Calculated properties

Compound	Symmetry	Case	measured	Functional	Result
Li2CuAs	F-43m, cubic	-	-	DFT (r2SCAN)	average volume per atom 13.1 Å3/atom
elemental iodine (I)	Im-3m, cubic	-	I (Cmce): cohesive energy 1.11 eV per atom (0 K); I2 (Cmce): density 4.94 g/cm³ (293 K, given as specific gravity)	DFT-PBE	D_calc 4.64 g/cm3; formation energy with respect to competing phases 124 meV atom⁻¹; cohesive energy 1.20 eV atom⁻¹; Fermi-level density of states 0.57 per eV per atom
Zr2VIr5B2	P4/mbm, tetragonal	-	-	DFT-PBE	D_calc 14.46 g/cm3; formation energy with respect to competing phases 146 meV atom⁻¹; cohesive energy 7.39 eV atom⁻¹; Fermi-level density of states 0.57 per eV per atom
RaBaHf2O6	P63/mmc	-	-	hybrid DFT (HSE06)	enthalpy of formation -3.29 eV atom⁻¹
CsICl2	R-3m	-	-	DFT (r2SCAN)	shear elastic modulus 6 GPa; elastic modulus (E) 16 GPa
ferrous aluminate (FeAl2O4)	Fd-3m, cubic	-	-	DFT (r2SCAN)	calculated bandgap 0.76 eV
monoclinic copper germanium sulphide	Cc, monoclinic	-	density 4.36 g/cm³	DFT (r2SCAN)	D_calc 4.48 g/cm3; formation energy with respect to competing phases 9 meV atom⁻¹; cohesive energy 3.83 eV atom⁻¹
ErCo4B4	P4_2/nmc, tetragonal	-	-	DFT-PBE	enthalpy of formation -0.52 eV atom⁻¹
La2GaPS6	Pc, monoclinic	-	-	DFT (r2SCAN)	D_calc 4.02 g/cm3; formation energy with respect to competing phases 50 meV atom⁻¹; cohesive energy 4.71 eV atom⁻¹
Li7Ag	Cmmm	-	-	DFT (r2SCAN)	net magnetization 0.00 μB/atom
Cs2HgSnSe4	I-42m, tetragonal	-	-	the RPA on the volume (on PBEsol's orbitals)	V_RPA 32.86 Å3/atom
NaZr2VF11	C2/m, monoclinic	metal: Na	-	DFT (r2SCAN)	cathodic limit vs. Na 1.76 V; first-step Na uptake capacity 77 mAh/g; oxidative stability limit versus sodium 2.47 V; specific capacity for sodium removal in the first oxidation step 58 mAh/g